compound  symmetry  system  functional  remark  result
clean Mo(110)  -  one impact of a neutral 75 eV Ar atom, impact along the surface normal, target point offset 0.1 Å from the center of the largest top-layer opening, initial lateral distances 1.56 and 1.72 Å to top Mo atoms, substrate temperature 0 K, depths referenced to the highest host atom, positive inward  r2SCAN molecular dynamics  one trajectory, not a mean  depth of the impinging particle after 305.7 fs of simulation time -5.28 Å
2H-MoTe2 (P63/mmc) with Tc on 4.17% of the Mo sites (5.4×10²⁰ cm⁻³)  -  bulk layered crystal, periodic array of neutral dopants, at the undoped r2SCAN+rVV10 lattice, site symmetry mm2, no spin-orbit coupling  r2SCAN on r2SCAN+rVV10 geometries  not checked against measurements; another form is close in energy, and other methods may prefer it  energy of the conduction valley at K relative to the band edge in the undoped host 0.139 eV; doping-induced change in the separation of the K conduction valley from the CB minimum -0.019 eV; depth of the K hole valley below the top of the valence band in the undoped host 0.071 eV; change on doping in the depth of the valence valley at K below the valence band edge -0.008 eV
boron nitride  P6₃/mmc, no. 194  layered hexagonal structure, uniaxial tension along [2-1-10], other stresses relaxed  r2SCAN+rVV10  -  volume change at 1% tensile strain 0.8 %; volume change at 2.5% tensile strain 1.9 %; volume change at 5% tensile strain 3.6 %; volume change at 7.5% tensile strain 6.0 %; volume change at 10% tensile strain 7.8 %; volume change at 12.5% tensile strain 9.2 %
acetic acid adsorbed on AlN(0001), with OH on three in four of the top Al atoms and H2O on the rest  -  coverage 1.00 per nm², intact  rev-vdW-DF2//r2SCAN+rVV10  not checked against measurements; the slab has an unscreened polarization field; the surface is metastable, as it has a lower form; at best metastable, as a reacted form is lower in r2SCAN+rVV10  E_ads (negative for stable adsorption) -0.85 eV
α-quartz SiO2(10-10) with 7.6 vicinal silanols per nm², after replacing 2.3 OH per nm² by Cl  -  A = 1.31 nm² per surface cell  r2SCAN+rVV10  from a provisional projection  mean ICOHP per Cl-Si bond, added Cl with 1 Si neighbors -7.78 eV; mean Cl-Si bond order (ICOBI) for added Cl bonded to 1 Si 0.85
clean Ru(0001)  -  gain peak (mostly the C-O stretch of CO bonded to W; the higher in wavenumber of 2 such) in the infrared difference spectrum (after less before, reacting groups only, field normal to the surface, 20 cm-1 line width) of the step W(CO)5* → W(CO)4* + CO* (earlier: W(CO)6 dissociates at its bond to CO), A_cell = 1.0 nm²  r2SCAN+rVV10  not checked against measurements; the product may have lower forms  IR intensity gain per cell, expressed as a single line of equal peak height 240 km/mol
gold  Fm-3m, no. 225  vacancy-mediated Fe diffusion, replacing gold, with a gold-site vacancy as its partner  PBEsol on r2SCAN geometries  not checked against measurements  3D migration barrier 0.95 eV; peak energy of the highest impurity–vacancy exchange step, measured from the most strongly bound impurity–vacancy pair 0.95 eV; Eb(solute–vacancy), with Eb > 0 for attraction 0.01 eV
SiO2 on the polar faces of Al0.25Ga0.75N  -  N atom (bonded to 1 Al at 1.81 Å and 3 Ga at 1.92 to 2.02 Å; 2.0 Å from the defect's centre; 1.5 Å into the Al0.25Ga0.75N from the interface at the metal face (0001) of Al0.25Ga0.75N) at a Ga dangling bond (backed by three N) (charge 0; spin moment 1 μB; 0.5 Å into the Al0.25Ga0.75N from the interface at the metal face (0001) of Al0.25Ga0.75N) in a stack  PBEsol ΔSCF on HSE06 geometries  atoms' shifts narrowly missed their lab check; one small model of the interface; the mean of any spin-split line  N 1s core-level shift relative to the same atom in the defect-free structure -0.13 eV